First-principles data

Formula  Case  Theory  Remark  Cobalt 4s content of the orbital containing the added electron in the relaxed negative ion [%]  Oxygen 2p content of the orbital containing the added electron in the relaxed negative ion [%]  Cobalt 3d content of the orbital containing the added electron in the relaxed negative ion [%]  Weight of the relaxed anion's excess-electron orbital outside the span of the occupied free-atom shells [%]  Root-mean-square radius of the excess electron's orbital at the optimized anion geometry [Å]
gaseous CoO  name: cobalt monoxide  ωB97M-V//ωB97X-D3(BJ)  a ground state's spin is unsure  56  12  5  23  2.0